Calculations on AgInLaSr in F4̄3m with r2SCAN yield a unscreened plasma energy of free electrons of 3.90 eV, a lowest plasmon of 10.48 eV, a plasmonic quality −ε1/ε2 at 633 nm of 0.13, a sunlight absorbed by an opaque piece of 44 %, a daylight through a 10 nm film of 28 % and a mean interband ε2 from 800 to 2500 nm of 22.
Calculations on MnMoTiV in P4mm with r2SCAN yield a unscreened plasma energy of free electrons of 3.61 eV, a least unscreened plasma energy over polarisations of 1.36 eV, a lowest plasmon of 13.09 eV, a plasmonic quality −ε1/ε2 at 633 nm of 0.06, a sunlight absorbed by an opaque piece of 38 % and a daylight through a 10 nm film of 17 %.
With r2SCAN, we obtain for C₄TaV₅ in C2/m a unscreened plasma energy of free electrons of 2.74 eV, a least unscreened plasma energy over polarisations of 2.22 eV, a lowest plasmon of 23.53 eV, a sunlight absorbed by an opaque piece of 43 %, a daylight through a 10 nm film of 20 % and a width of hyperbolic range of 0.00 eV.
With r2SCAN, we obtain for IrNV₂ in R3m a unscreened plasma energy of free electrons of 4.65 eV, a least unscreened plasma energy over polarisations of 3.33 eV, a lowest plasmon of 12.91 eV, a sunlight absorbed by an opaque piece of 34 %, a daylight through a 10 nm film of 10 % and a width of hyperbolic range of 0.00 eV.
Calculations on AgMg₄ in R3̄m with r2SCAN yield a unscreened plasma energy of free electrons of 7.35 eV, a least unscreened plasma energy over polarisations of 7.25 eV, a lowest plasmon of 10.08 eV, a plasmonic quality −ε1/ε2 at 633 nm of 3.4, a sunlight absorbed by an opaque piece of 10 % and a daylight through a 10 nm film of 28 %.
With r2SCAN, we obtain for PdRuScZn in Pmmm a unscreened plasma energy of free electrons of 4.68 eV, a least unscreened plasma energy over polarisations of 3.97 eV, a lowest plasmon of 12.88 eV, a sunlight absorbed by an opaque piece of 45 %, a daylight through a 10 nm film of 19 % and a width of hyperbolic range of 0.00 eV.
With r2SCAN, we obtain for GeHoSn in Cmcm a unscreened plasma energy of free electrons of 5.39 eV, a least unscreened plasma energy over polarisations of 3.52 eV, a lowest plasmon of 14.99 eV, a plasmonic quality −ε1/ε2 at 633 nm of 0.11, a sunlight absorbed by an opaque piece of 40 % and a daylight through a 10 nm film of 28 %.
With r2SCAN, we obtain for Sc4Pd2ZnIn in R-3m a unscreened plasma energy of free electrons of 4.78 eV, a lowest plasmon of 12.82 eV, a sunlight absorbed by an opaque piece of 46 %, a daylight through a 10 nm film of 46 %, a width of hyperbolic range of 0.00 eV and a mean interband ε2 from 800 to 2500 nm of 11.
Calculations on FeNiGaAl in F-43m with r2SCAN yield a unscreened plasma energy of free electrons of 3.65 eV, a lowest plasmon of 18.74 eV, a plasmonic quality −ε1/ε2 at 633 nm of 0.21, a sunlight absorbed by an opaque piece of 45 %, a daylight through a 10 nm film of 27 % and a mean interband ε2 from 800 to 2500 nm of 28.
Calculations on Au₂BaInMg in I4̄m2 with r2SCAN yield a unscreened plasma energy of free electrons of 4.79 eV, a least unscreened plasma energy over polarisations of 4.00 eV, a lowest plasmon of 8.09 eV, a plasmonic quality −ε1/ε2 at 633 nm of 1.2, a sunlight absorbed by an opaque piece of 33 % and a daylight through a 10 nm film of 42 %.
Calculations on HfRu₂Y in P4/mmm with r2SCAN yield a unscreened plasma energy of free electrons of 6.00 eV, a least unscreened plasma energy over polarisations of 5.86 eV, a lowest plasmon of 12.35 eV, a sunlight absorbed by an opaque piece of 45 %, a daylight through a 10 nm film of 28 % and a width of hyperbolic range of 0.00 eV.
With r2SCAN, we obtain for CaCu2Au10 in Fmmm a unscreened plasma energy of free electrons of 5.45 eV, a least unscreened plasma energy over polarisations of 5.30 eV, a plasmonic quality −ε1/ε2 at 633 nm of 1.2, a sunlight absorbed by an opaque piece of 28 %, a daylight through a 10 nm film of 40 % and a width of hyperbolic range of 0.00 eV.
Calculations on Mg₃PtSn in C2/m with r2SCAN yield a unscreened plasma energy of free electrons of 5.33 eV, a least unscreened plasma energy over polarisations of 3.72 eV, a lowest plasmon of 11.99 eV, a plasmonic quality −ε1/ε2 at 633 nm of 0.22, a sunlight absorbed by an opaque piece of 35 % and a daylight through a 10 nm film of 23 %.
Calculations on Ir₂MgZr in P4/mmm with r2SCAN yield a unscreened plasma energy of free electrons of 3.36 eV, a least unscreened plasma energy over polarisations of 1.83 eV, a lowest plasmon of 15.29 eV, a plasmonic quality −ε1/ε2 at 633 nm of 0.19, a sunlight absorbed by an opaque piece of 43 % and a daylight through a 10 nm film of 24 %.
Calculations on AlBiC₂Hf₄ in P6̄m2 with r2SCAN yield a unscreened plasma energy of free electrons of 4.47 eV, a least unscreened plasma energy over polarisations of 1.95 eV, a lowest plasmon of 18.74 eV, a sunlight absorbed by an opaque piece of 43 %, a daylight through a 10 nm film of 28 % and a width of hyperbolic range of 0.00 eV.
Calculations on Pd₂Zn₉Zr₃ in Immm with r2SCAN yield a unscreened plasma energy of free electrons of 3.03 eV, a least unscreened plasma energy over polarisations of 2.57 eV, a lowest plasmon of 13.94 eV, a plasmonic quality −ε1/ε2 at 633 nm of 0.28, a sunlight absorbed by an opaque piece of 39 % and a daylight through a 10 nm film of 27 %.
Calculations on PdRhSi in F4̄3m with r2SCAN yield a unscreened plasma energy of free electrons of 6.38 eV, a lowest plasmon of 13.79 eV, a plasmonic quality −ε1/ε2 at 633 nm of 0.23, a sunlight absorbed by an opaque piece of 39 %, a daylight through a 10 nm film of 27 % and a mean interband ε2 from 800 to 2500 nm of 15.
Calculations on ordered CaMg₁.₅Cd₀.₅ in P6₃/mmc with r2SCAN yield a unscreened plasma energy of free electrons of 3.95 eV, a least unscreened plasma energy over polarisations of 3.82 eV, a lowest plasmon of 10.04 eV, a plasmonic quality −ε1/ε2 at 633 nm of 1.8, a sunlight absorbed by an opaque piece of 24 % and a daylight through a 10 nm film of 39 %.
With r2SCAN, we obtain for GdFe2B2 in I4/mmm a unscreened plasma energy of free electrons of 3.46 eV, a least unscreened plasma energy over polarisations of 3.31 eV, a lowest plasmon of 14.24 eV, a sunlight absorbed by an opaque piece of 47 %, a daylight through a 10 nm film of 28 % and a width of hyperbolic range of 0.00 eV.
Calculations on In₄La₃Ni₄ in Immm with r2SCAN yield a unscreened plasma energy of free electrons of 3.24 eV, a least unscreened plasma energy over polarisations of 2.52 eV, a lowest plasmon of 12.31 eV, a sunlight absorbed by an opaque piece of 41 %, a daylight through a 10 nm film of 20 % and a width of hyperbolic range of 0.00 eV.
With r2SCAN+rVV10, we obtain for BaNiSi in P4/nmm a unscreened plasma energy of free electrons of 3.75 eV, a least unscreened plasma energy over polarisations of 1.90 eV, a lowest plasmon of 10.48 eV, a plasmonic quality −ε1/ε2 at 633 nm of 0.12, a sunlight absorbed by an opaque piece of 49 % and a daylight through a 10 nm film of 47 %.
With r2SCAN, we obtain for ordered Hf₀.₅Zr₀.₅Ga in Amm2 a unscreened plasma energy of free electrons of 4.21 eV, a least unscreened plasma energy over polarisations of 3.01 eV, a lowest plasmon of 15.60 eV, a sunlight absorbed by an opaque piece of 49 %, a daylight through a 10 nm film of 35 % and a width of hyperbolic range of 0.00 eV.
With r2SCAN, we obtain for B₂CaPdPt₆Sr₂ in R3̄m a unscreened plasma energy of free electrons of 2.86 eV, a least unscreened plasma energy over polarisations of 2.41 eV, a lowest plasmon of 21.18 eV, a plasmonic quality −ε1/ε2 at 633 nm of 0.46, a sunlight absorbed by an opaque piece of 41 % and a daylight through a 10 nm film of 33 %.
Calculations on C₃S₆ScTa₆ in C2/m with r2SCAN yield a unscreened plasma energy of free electrons of 3.88 eV, a least unscreened plasma energy over polarisations of 1.20 eV, a lowest plasmon of 21.96 eV, a sunlight absorbed by an opaque piece of 52 %, a daylight through a 10 nm film of 47 % and a width of hyperbolic range of 0.74 eV.
Calculations on Ca2Rh4GeSb3 in P-4m2 with r2SCAN yield a unscreened plasma energy of free electrons of 3.86 eV, a least unscreened plasma energy over polarisations of 2.51 eV, a lowest plasmon of 16.09 eV, a plasmonic quality −ε1/ε2 at 633 nm of 0.55, a sunlight absorbed by an opaque piece of 41 % and a daylight through a 10 nm film of 41 %.
With r2SCAN+rVV10, we obtain for Bi₁₂CaIr₄ in Im3̄ a unscreened plasma energy of free electrons of 2.18 eV, a lowest plasmon of 14.64 eV, a sunlight absorbed by an opaque piece of 42 %, a daylight through a 10 nm film of 15 % and a mean interband ε2 from 800 to 2500 nm of 29.
With r2SCAN+rVV10, we obtain for IrPtTe₄ in P2/m a unscreened plasma energy of free electrons of 4.15 eV, a least unscreened plasma energy over polarisations of 3.34 eV, a lowest plasmon of 19.34 eV, a sunlight absorbed by an opaque piece of 45 %, a daylight through a 10 nm film of 21 % and a width of hyperbolic range of 0.00 eV.
With r2SCAN, we obtain for Hf₂Zn in I4/mmm a unscreened plasma energy of free electrons of 4.30 eV, a least unscreened plasma energy over polarisations of 3.30 eV, a lowest plasmon of 15.97 eV, a sunlight absorbed by an opaque piece of 47 %, a daylight through a 10 nm film of 20 % and a width of hyperbolic range of 0.00 eV.
Calculations on S₃Sc₃Se in I4₁32 with r2SCAN yield a unscreened plasma energy of free electrons of 2.61 eV, a lowest plasmon of 1.15 eV, a width of clear window above plasmon of 0.62 eV, a sunlight absorbed by an opaque piece of 71 %, a daylight through a 10 nm film of 80 % and a mean interband ε2 from 800 to 2500 nm of 1.6.
With r2SCAN+rVV10, we obtain for GeLa₆P₂Se₃ in C2/m a unscreened plasma energy of free electrons of 3.57 eV, a least unscreened plasma energy over polarisations of 3.40 eV, a lowest plasmon of 11.76 eV, a sunlight absorbed by an opaque piece of 67 %, a daylight through a 10 nm film of 62 % and a width of hyperbolic range of 0.00 eV.
Calculations on YScZn4 in F-43m with r2SCAN yield a unscreened plasma energy of free electrons of 4.16 eV, a lowest plasmon of 13.46 eV, a plasmonic quality −ε1/ε2 at 633 nm of 0.69, a sunlight absorbed by an opaque piece of 37 %, a daylight through a 10 nm film of 38 % and a mean interband ε2 from 800 to 2500 nm of 49.
Calculations on HfZr2Rh2CuAl3 in Amm2 with r2SCAN yield a unscreened plasma energy of free electrons of 3.37 eV, a least unscreened plasma energy over polarisations of 1.70 eV, a lowest plasmon of 16.53 eV, a sunlight absorbed by an opaque piece of 41 %, a daylight through a 10 nm film of 18 % and a width of hyperbolic range of 0.35 eV.